Computed values

- gaseous AlBr3(NCMe)⁻, doublet, anion of: (acetonitrile)tribromoaluminium: ωB97X-D3(BJ) Al–Br distance (center to ligand) 2.315 Å, aluminum–nitrogen distance 1.829 Å, smallest ∠(Br–Al–Br) 109 °, largest Br–Al–Br bond angle 110 °, smallest Br–Al–N bond angle 108 °, largest bromine–aluminum–nitrogen bond angle 113 °